* ordered GaSe<sub>0.5</sub>S<sub>0.5</sub>, two-dimensional structure: r²SCAN (remark: doubtful) electron affinity 3.75 eV
* rock-salt lutetium monosulfide(110) slab [Fm-3m], 5.6 Å film: PET-OMAD-S (machine-learned potential) surface energy 0.81 J/m²